HSE06 on r2SCAN geometries run on InGaZnO4 (amorphous, quench rate = 3 K/ps), O atom (bonded to 2 Ga and 1 Zn; 2.28 Å from the defect) at an O vacancy holding one H (charge -1; as H on metal; the missing O was bonded to 2 Ga and 1 Zn; nearest metals Zn at 1.4 Å, Ga at 1.4 Å, Ga at 2.0 Å, Zn at 3.4 Å and Zn at 3.7 Å) (remark: such values missed their lab check; a learned potential made the glass; it may ionize in a larger cell; metals trap two of the electrons, and in HSE06 such forms are almost never as stable as charge +1) finished: ¹⁷O QCC (C_Q) = -6.55 MHz
HSE06 on r2SCAN geometries run on non-crystalline In–Ga–Zn oxide with [In]:[Ga]:[Zn] = 2:2:1, O atom (bonded to 2 In, 1 Ga and 1 Zn at 1.94 to 2.22 Å), defect-free, melt-quenched sample 8 (remark: such values missed their lab check; a learned potential made the glass) finished: ¹⁷O QCC (C_Q) = 1.29 MHz
r2SCAN run on non-crystalline In–Ga–Zn oxide with [In]:[Ga]:[Zn] = 4:2:3, O atom (bonded to 3 In; 3.05 Å from the defect) at an O vacancy holding one H (charge +1; as H on metal; the missing O was bonded to 2 In and 1 Zn; nearest metals In at 2.0 Å, Zn at 2.1 Å, In at 2.1 Å, Ga at 3.5 Å and In at 3.5 Å) (remark: such values missed their lab check; a learned potential made the glass) finished: ¹⁷O QCC (C_Q) = 3.07 MHz, electric-field-gradient (EFG) asymmetry η = 0.74
LAK on r2SCAN geometries run on non-crystalline In–Ga–Zn oxide with [In]:[Ga]:[Zn] = 2:1:1, O atom (bonded to 1 In, 1 Ga and 2 Zn; 2.91 Å from the defect) at interstitial H (charge -1; as H on metal; nearest metals Zn at 1.6 Å, In at 2.0 Å, In at 2.4 Å, Zn at 2.8 Å and Ga at 3.7 Å) (remark: such values missed their lab check; a learned potential made the glass; usually not the lowest form at this charge; includes a lasting rearrangement of the glass; the sign means little, as η is near 1) finished: ¹⁷O QCC (C_Q) = -2.77 MHz
r2SCAN run on amorphous indium-gallium oxide (1:1 In:Ga), O atom (of a hydroxyl; neighbours Ga at 1.89 Å (which has 4 O), In at 2.28 Å (6 O); H at 0.971 Å; 0.97 Å from the defect) at an O vacancy holding two H (charge +2; as one H on metal and a hydroxyl; the missing O was bonded to 1 In and 2 Ga; nearest metals Ga at 1.8 Å, Ga at 1.9 Å, In at 2.4 Å, Ga at 3.4 Å and In at 3.8 Å) (remark: such values missed their lab check; a learned potential made the glass) finished: ¹⁷O QCC (C_Q) = -7.35 MHz, electric-field-gradient (EFG) asymmetry η = 0.74
HSE06 on r2SCAN geometries run on non-crystalline In–Ga–Zn oxide with [In]:[Ga]:[Zn] = 1:2:1, O atom (bonded to 2 Ga and 1 Zn at 1.87 to 1.97 Å), defect-free, melt-quenched sample 4 (remark: such values missed their lab check; a learned potential made the glass) finished: ¹⁷O QCC (C_Q) = 5.57 MHz
r2SCAN run on non-crystalline In–Ga–Zn oxide with [In]:[Ga]:[Zn] = 1:1:4, O atom (bonded to 1 Ga and 3 Zn; 3.84 Å from the defect) at an O vacancy (charge +2; the missing O was bonded to 2 In and 2 Zn; nearest metals Zn at 2.4 Å, In at 2.4 Å, In at 2.4 Å, Zn at 2.9 Å and Zn at 3.4 Å) (remark: such values missed their lab check; a learned potential made the glass) finished: ¹⁷O QCC (C_Q) = -3.87 MHz, electric-field-gradient (EFG) asymmetry η = 0.79
r2SCAN run on non-crystalline In–Ga–Zn oxide with [In]:[Ga]:[Zn] = 3:1:1, O atom (bonded to 1 In and 2 Ga; 3.09 Å from the defect) at interstitial H (charge -1; as a hydroxyl; nearest metals Ga at 2.5 Å, In at 2.7 Å, In at 3.0 Å, In at 3.0 Å and In at 3.3 Å) (remark: such values missed their lab check; a learned potential made the glass; it may ionize in a larger cell; metals trap two of the electrons, and in HSE06 such forms are almost never as stable as charge +1; includes a lasting rearrangement of the glass) finished: ¹⁷O QCC (C_Q) = 5.49 MHz, electric-field-gradient (EFG) asymmetry η = 0.19